First-principles data

At the TASK level, GaAl$_4$P$_5$ (gallium aluminum phosphide) [I$\bar{4}$m2] shows a harmonic average of the effective mass of holes over crystal directions of 0.367 m_0.

According to PET-MAD-S 1.6 (machine-learned potential), WS$_2$O [P6/mmm] has an elastic modulus C$_{44}$ of 36.51 GPa, a maximum zone-centre phonon frequency ω$_{max}$ of the modelled cell of 562.5 cm⁻¹, a ν$_{VRH}$ of 0.243, an aggregate compressional wave velocity V$_P$ of 6.314 km/s, a polycrystalline shear wave velocity of 3.679 km/s and a Debye temperature from elastic wave velocities of 431.7 K.

At the rMS-RPBEl level, LaGeS [P4/nmm] shows an E$_{form}$ of -1.37 eV/atom.

At the DFT-HSE06 level, CoIrGe$_2$ (cobalt iridium germanide) [Pmc2$_1$] shows an E$_{form}$ of -0.23 eV/atom.

According to DFT-PBEsol, CaYAuAg [F-43m] has an elastic modulus C$_{44}$ of 34.22 GPa, an unscreened plasma energy averaged over polarisation directions of 5.516 eV, a directionally averaged resistivity–mean free path product of 10.09 10⁻¹⁶ Ω m², a ν$_{VRH}$ of 0.322, an aggregate compressional wave velocity V$_P$ of 3.689 km/s and a polycrystalline shear wave velocity of 1.892 km/s.

According to DFT-r2SCAN, Al$_2$B$_3$N$_5$ [I$\bar{4}$m2] (at p = 8 GPa) has an atomic volume of 7.4 Å³ per atom.

At the DFT-HSE06 level, KNaZnS$_2$ (potassium sodium zinc sulfide) [C2/c] shows a calculated energy gap of 3.42 eV.

At the SevenNet-0+D3(BJ) (machine-learned potential) level, SiSSe [C2/m] shows a lowest ω$_{opt}$(Γ) (< 0 if imaginary) of 64.39 cm⁻¹.

According to PET-OMAD-S (machine-learned potential), CaBeSe2 [I-42d] (remark: doubtful: the cell is unstable against strain in DFT) has an elastic modulus C$_{11}$ of 116.9 GPa, an elastic modulus C$_{12}$ of 52.21 GPa, an elastic modulus C$_{13}$ of 35.48 GPa, an elastic modulus C$_{33}$ of 37.45 GPa and an elastic modulus C$_{44}$ of 15.61 GPa.

At the DFT-HSE06 level, the Sc-Cu-Al compound Sc$_2$CuAl [Amm2] shows an E$_{form}$ of -0.34 eV/atom.

At the DFT-PBEsol level, K$_3$GaP$_2$O$_8$ [C2/m] (remark: without LO-TO splitting) shows a highest optical phonon frequency at Γ of 1113 cm⁻¹.

At the DFT-PBEsol level, Sc$_3$Se$_2$P$_2$ [C2/m] shows an atomic volume of 21.1 Å³ per atom.

According to PET-OMAD-S (machine-learned potential), Rb$_2$SrMgSb$_2$ (rubidium strontium magnesium antimonide) [P$\bar{4}$m2] has a bulk elastic modulus of 19 GPa.

At the Stillinger-Weber (force field) level, Cd$_2$SeTe [P3m1] shows a lowest ω$_{opt}$(Γ) (< 0 if imaginary) of 40.76 cm⁻¹.

At the DFT-PBEsol level, the Ca-Fe-Al compound CaFe$_2$Al$_3$ [P4/mmm] (shear strain of +1.12% between the [110] and [001] directions) (remark: doubtful: it relaxed to a cell whose proportions differ from the given one's by over 8%) shows a mean density of states in a window of roughly ±0.2 eV centred on E$_F$ of 0.905 states/eV per atom, a spin polarisation in the vicinity of the Fermi level of -55.74 %, a max. atomic spin moment m$_s$ of 0.580 Bohr magnetons, a strain-induced change in total energy of 0.501 meV/atom and a shear stress of 0.968 GPa.

According to DFT-HSE06, Mg2InBi [P4/mmm] has a calculated energy gap of 0.00 eV.